Simulation summary

## tungsten vanadium sulfide (W3VS8) (space group No. 187)
DFT-PBE results
electronic density of states near the Fermi level (within about 0.4 eV): 0.147 states/eV per atom
spin polarization ratio near the Fermi energy: -23.06 %
maximum spin magnetic moment on a single atom: 0.900 Bohr magnetons

## PbSi5Ge6 (space group No. 8)
DFT-PBE results
electronic density of states near the Fermi level (within about 0.4 eV): 0.072 states/eV per atom

## Ta3Si4C5Ge2 (space group No. 8)
DFT-PBE results
electronic density of states near the Fermi level (within about 0.4 eV): 0.307 states/eV per atom

## Nb5TiN6 (space group P-3m1)
DFT (LDA) results
electronic density of states near the Fermi level (within about 0.4 eV): 0.468 states/eV per atom